First-principles data

Compound, Symmetry, Case, Theory, Remark, Result
a Ge dangling bond (backed by two Si and one Ge) near the interface of SiO2 on relaxed Si0.5Ge0.5(001), -, "0.5 Å into the Si0.5Ge0.5 from interface 2, total charge 0, reaction: Ge• + H2 → Ge-H + H", RPBE, one path at one site in one model; the same calculation in HSE06 missed its lab check, "reaction energy referenced to isolated reactants, with the products fully separated 1.62 eV"
W, Im-3m, "ordered alloy with Ag on 1 of 16 W sites, neutral W15Ag cell of symmetry Pm-3m, in tension along [100], other stresses relaxed", PBEsol, -, true tensile stress σ at ε = 15% 21.3 GPa; true tensile stress σ at ε = 17.5% 20.0 GPa
Co, P63/mmc, "in uniaxial strain normal to (11-20), lateral lattice held", PBEsol, past the first instability in PBEsol, total magnetic moment of the 2-atom cell at a tensile strain of 48% 3.78 Bohr magnetons; total magnetic moment of the 2-atom cell at a tensile strain of 49.5% 3.78 Bohr magnetons; total magnetic moment of the 2-atom cell at a tensile strain of 50.2% 3.79 Bohr magnetons; total magnetic moment of the 2-atom cell at a tensile strain of 51% 3.79 Bohr magnetons; total magnetic moment of the 2-atom cell at a tensile strain of 54% 3.8 Bohr magnetons; total magnetic moment of the 2-atom cell at a tensile strain of 57% 3.81 Bohr magnetons
heavily doped AlP (F-43m) with 3.12% substitution of P by O ([O] = 7.6×10²⁰ cm⁻³), -, "neutral dopants in a periodic supercell, lattice constants fixed at the undoped r2SCAN values, 3m site symmetry, without SOC", TASK on r²SCAN geometries, not checked against measurements, "theoretical ⟨E⟩ − Ev of the majority-spin impurity band in the bandgap 1.58 eV; theoretical energy of the in-gap impurity band bottom in the majority-spin channel with respect to the valence band edge 1.43 eV; theoretical upper edge of the majority-spin impurity band in the gap, measured from the valence band maximum 1.63 eV; occupancy of the majority-spin in-gap impurity band 100 %; weight of the majority-spin in-gap impurity states on the O site 13 %; combined contribution of the sites adjacent to the O dopant to the spin-majority defect band in the gap 36 %"
gaseous Si(vinyl)F, -, name: fluoro(vinyl)silicon, binary-encounter-Bethe (BEB) theory on Hartree-Fock orbitals with an ωB97M-V threshold, this method missed its lab check, maximum total electron ionization cross section σ_max 8.68 Å²
S substituting for Al at the coincidence interface of IrAl(110) with O-terminated α-quartz SiO2(0001), -, "substituting on the most open Al site, one solute atom per 1.27 nm², matched at 10:6 surface cells, rotated by 0°, SiO2 strained by 1.4% and -0.6%", r2SCAN, "not checked against measurements; an idealized interface, with no sites tried inside the SiO2; the partner has distorted; the host has moments that may be an artifact; the solute relaxes over 1 Å off that site", "segregation energy E_seg (zero: solute substituting in bulk IrAl, negative: bound) -2.92 eV"
zinc-blende gallium(III) arsenide, -, "Ir_{Ga}, total magnetic moment 0 μB for q = +2 and 1 μB for q = +1", HISS, such values missed their lab check, "Franck–Condon shift dFC in charge state +2, from the geometry of charge state +1 0.17 eV; Huang–Rhys factor S for relaxation in charge state +2 from the geometry of charge state +1 11; effective phonon frequency ħΩ for charge state +2 in the +2/+1 configuration coordinate diagram 14 meV; Franck–Condon shift dFC in charge state +1, from the geometry of charge state +2 0.18 eV; Huang–Rhys factor S for relaxation in charge state +1 from the geometry of charge state +2 12; effective phonon frequency ħΩ for charge state +1 in the +2/+1 configuration coordinate diagram 15 meV"
"AlN(0001), with OH on three in four of the top Al atoms and H2O on the rest", -, "intact adsorbed BCl3, coverage 1.00 per nm²", r²SCAN on r²SCAN+rVV10 geometries, "the slab has an unscreened polarization field; the surface is metastable, as it has a lower form; a bond of the surface opens", ΔVL on adsorption with respect to the adsorbate-free substrate 0.95 eV